crystal, space group, system, method, result
tetragonal ZnAg4Pd5, P4/mmm, "(110)-oriented surface, 8.0 Å thick layer", r2SCAN, surface formation energy 1.36 J/m^2
Sc2Ge2Te5, Cm, "(010) surface, 11.7 Å film", HSE06, conduction band minimum below the vacuum level 3.58 eV